First-principles data

Compound  Space group  System  Method  Remark  Result
AgCu3Al2  P3m1  (11-20) surface, 4.1 Å film  r²SCAN  -  surface energy 1.37 J/m²
FePd2Cu  I4/mmm  -  HSE  doubtful: the cells may be in different spin or electronic states, so their differences needn't come from the stated change  density of states within about 0.2 eV of the Fermi level 0.289 states/eV per atom; spin polarisation near the Fermi level -39.96 %; largest spin moment on one atom 3.721 μB
Mg₅Pd₄Ni  P4/mmm  -  MACE-MPA-0 (machine-learned potential)  doubtful: it relaxed to a cell whose proportions differ from the given one's by over 8%  volume 15.7 Å³ per atom
MgSnO₂  Aem2  neutral missing tin atom (V_Sn), 32-atom cell  HISS  -  calculated widest gap near the Fermi level 2.581 eV; calculated gap between filled and empty levels 2.581 eV
Pb₂CN₂Cl₂  C2/m  -  PET-OMAD-S (machine-learned potential)  -  energy of formation -0.51 eV per atom
Li₂O (lithia)  Pnma  phosphorus substitutional on oxygen (P_O), 25% P  r²SCAN  doubtful  net spin moment of the cell 0.250 μB; largest spin moment on one atom 0.165 μB
ScZr₃Pd₁₂  P4/mmm  -  optPBE-vdW  -  density of states within about 0.4 eV of the Fermi level 0.108 states/eV per atom
LaZrPd2Sb2  P-3m1  -  PET-OMat-S (machine-learned potential)  without LO-TO splitting  top optical phonon 176 cm⁻¹
NpH₃ (neptunium trihydride)  P-3m1  yttrium substitutional on neptunium (Y_Np), 1 in 12  HSE  -  density of states within about 0.4 eV of the Fermi level 0.115 states/eV per atom; spin polarisation near the Fermi level -0.81 %; net spin moment of the cell 3.799 μB; largest spin moment on one atom 2.990 μB
BaZnSe₂  Pnma  -  PET-MAD-S 1.6 (machine-learned potential)  without LO-TO splitting  top optical phonon 265 cm⁻¹
BaGa₃Al₄  P4/mmm  neutral hydrogen at an interstitial site (Hᵢ), 32-atom cell  GGA-PBEsol  -  density of states within about 0.4 eV of the Fermi level 0.247 states/eV per atom
Li₂RaSnSe₄  I-42m  -  GGA-PBEsol  -  mean electron mass 0.45 electron masses
Rh₃Ga  Pm-3m  -  r²SCAN+SOC  -  volume 13.8 Å³ per atom
HfTi3As2P2  P3m1  Se substituting for P (next to 6 Ti), 1 in 8  r²SCAN+SOC  -  density of states within about 0.4 eV of the Fermi level 0.379 states/eV per atom
BaSbGaS₄  P2₁/m  bromine substitutional on sulfur (Br_S) (site 1 of 3), 1 in 16  GGA-PBEsol  doubtful  net spin moment of the cell 0.333 μB; largest spin moment on one atom 0.032 μB
IrRh₂Al₄  Cmmm  -  DFT-LDA  -  energy of formation -0.91 eV per atom